Computed values

formula; symmetry; system; functional; result
NpAg3Se4; C2/m; 237Np Mössbauer spectrum; DFT (r2SCAN); isomer shift against NpAl2 (Np) 2 mm/s
NpPaZn2O8; C2/m; 237Np Mössbauer spectrum; DFT (r2SCAN); "isomer shift against NpAl2 (Np) -76 mm/s; quadrupole coupling (Np) -227.80 mm/s; field gradient Vzz (Np) -116 ×10²¹ V/m²; field gradient's asymmetry (Np) 0.60"
ordered Cs0.5Li0.5NpTe2; Cmcm; 237Np Mössbauer spectrum; r²SCAN+rVV10; isomer shift against NpAl2 (Np) 26 mm/s
NpB6; Pm-3m; 237Np Mössbauer spectrum; DFT (r2SCAN); isomer shift against NpAl2 (Np) 37 mm/s
BaNiNpSe3; Cmcm; 237Np Mössbauer spectrum; r²SCAN+rVV10; isomer shift against NpAl2 (Np) 17 mm/s
NpZn2HgO6; P-1; 237Np Mössbauer spectrum; DFT (r2SCAN); isomer shift against NpAl2 (Np) -59 mm/s
Na3YNp2S6; C2/m; 237Np Mössbauer spectrum; DFT (r2SCAN); isomer shift against NpAl2 (Np) 22 mm/s
NpRb2Cs3S6; C2/m; 237Np Mössbauer spectrum; r²SCAN+rVV10; isomer shift against NpAl2 (Np) -48 mm/s
Li4ScNp3S8; R-3m; 237Np Mössbauer spectrum; DFT (r2SCAN); isomer shift against NpAl2 (Np) 19 mm/s
NpCoBa2O6; Fm-3m; 237Np Mössbauer spectrum; DFT (r2SCAN); isomer shift against NpAl2 (Np) -59 mm/s
Hg2NpBr4; P-1; 237Np Mössbauer spectrum; DFT (r2SCAN); isomer shift against NpAl2 (Np) 31 mm/s
NpTlRbTe3; P21/m; 237Np Mössbauer spectrum; r²SCAN+rVV10; isomer shift against NpAl2 (Np) 14 mm/s
NpPO4Cl; C2/m; 237Np Mössbauer spectrum; DFT (r2SCAN); isomer shift against NpAl2 (Np) -4 mm/s
NpCdCsI6; C2; 237Np Mössbauer spectrum; DFT (r2SCAN); isomer shift against NpAl2 (Np) 27 mm/s
NpHg2Cs2Se5; P2/c; 237Np Mössbauer spectrum; r²SCAN+rVV10; isomer shift against NpAl2 (Np) 1 mm/s
NpUBr6; C2/m; 237Np Mössbauer spectrum; r²SCAN+rVV10; isomer shift against NpAl2 (Np) 29 mm/s
NpBiBr6; C2/m; 237Np Mössbauer spectrum; r²SCAN+rVV10; isomer shift against NpAl2 (Np) 28 mm/s
NpGaRb2S5; Cmc21; 237Np Mössbauer spectrum; r²SCAN+rVV10; isomer shift against NpAl2 (Np) -19 mm/s
NpAg3Cl8; R-3m; 237Np Mössbauer spectrum; r²SCAN+rVV10; isomer shift against NpAl2 (Np) -6 mm/s
Sr2NpPuN4; P2/m; 237Np Mössbauer spectrum; DFT (r2SCAN); isomer shift against NpAl2 (Np) -11 mm/s
Np2C3; I-43d; 237Np Mössbauer spectrum; DFT (r2SCAN); isomer shift against NpAl2 (Np) 1 mm/s
NpFeRb2O6; Fm-3m; 237Np Mössbauer spectrum; DFT (r2SCAN); isomer shift against NpAl2 (Np) -77 mm/s
Be13Np; Fm-3c; 237Np Mössbauer spectrum; DFT (r2SCAN); isomer shift against NpAl2 (Np) 6 mm/s
Cs2Np2PuTe6; C2/m; 237Np Mössbauer spectrum; r²SCAN+rVV10; isomer shift against NpAl2 (Np) 18 mm/s